Simulation summary

GaAl3P3As, slab model of the (11-20) surface, thickness ≈ 10 Å, indices referred to the ordered cell, N substituted for the outermost As
functional: DFT-HSE06
ionization potential (IP): 6.0 eV

FrCuO2 (Cmcm), (100) surface, 5.5 Å film
functional: DFT-HSE06
ionization potential (IP): 4.2 eV

Sb2SSe2 (R3m), two-dimensional crystal, thickness of 2 layers
functional: HSE03
remark: doubtful
ionization potential (IP): 6.0 eV

AsP3, two-dimensional crystal
functional: TASK
remark: doubtful
ionization potential (IP): 5.9 eV

Cd5S2SeTe2 (Cm), (010) surface, 8.7-Å-thick slab
functional: HISS+SOC
ionization potential (IP): 6.3 eV

orthorhombic CsMnO4, (001) surface, 4.0-Å-thick slab
functional: DFT-HSE06
ionization potential (IP): 8.2 eV

HfTiPt2Se8 (C2), two-dimensional crystal, 1-layer
functional: rVV10
remark: doubtful: the result may have an error that comes from the set-up or the analysis
ionization potential (IP): 5.5 eV

Ag2AuVS4 (I-42m), (100) surface, 13.8-Å-thick slab
functional: DFT-HSE06
ionization potential (IP): 6.3 eV

Al2AsBi (I-42d), (110) surface, 4.3-Å-thick slab
functional: DFT-r2SCAN
ionization potential (IP): 5.3 eV

ThNF (R-3m), (10-10) surface, 4.6-Å-thick slab
functional: DFT-HSE06
ionization potential (IP): 4.2 eV

Ag2S (P212121), (100) surface, 8.8 Å film
functional: DFT-PBEsol
ionization potential (IP): 5.5 eV

Sn2O3, sheet
functional: WC
ionization potential (IP): 5.3 eV

HgZn4S2Te3 (R3m), (11-20) surface, 6.2-Å-thick slab
functional: DFT-PBEsol
ionization potential (IP): 5.4 eV

Ge2STe (P21/m), (010) surface, 10.0-Å-thick slab
functional: MVS
ionization potential (IP): 5.2 eV

orthorhombic CuGeO3 (Pmma), two-dimensional crystal, 1-layer
functional: HSE06+D3(BJ)
remark: not the ground state
ionization potential (IP): 8.0 eV

CdZnSeTe (Cc), (010) surface, 4.3-Å-thick slab
functional: DFT-HSE06
ionization potential (IP): 6.2 eV

Zn3S2Se (P31m), (10-10) surface, 11.5 Å film
functional: DFT-r2SCAN
ionization potential (IP): 6.2 eV

SnGe4 (I41/a), (101) surface, 9.9 Å film with H-terminated surfaces
functional: DFT-HSE06
ionization potential (IP): 4.9 eV

Pb5S3Se2 (I4/mmm), (110) surface, 12.0-Å-thick slab
functional: r²SCAN+rVV10
ionization potential (IP): 4.6 eV

Pb2O3 (Pnma), (001) surface, 11.7-Å-thick slab
functional: mBEEF
remark: doubtful: the cells may differ in a second way, such as a distortion that only some of them made, so their differences needn't come from the stated change
ionization potential (IP): 5.4 eV

Li4SeO5 (C2/c), (001) surface, 3.9 Å film
functional: DFT-PBEsol
ionization potential (IP): 5.4 eV

SrAl2As2 (P63/mmc), (11-20) surface, 8.0 Å film
functional: DFT-PBEsol
ionization potential (IP): 3.7 eV

K3CrH6 (Fm-3m), (110) surface, 11.9-Å-thick slab
functional: r²SCAN+rVV10
ionization potential (IP): 3.9 eV

HgZnS2 (Pmc21), (010) surface, 20.7-Å-thick slab
functional: PBEsol+U
ionization potential (IP): 5.7 eV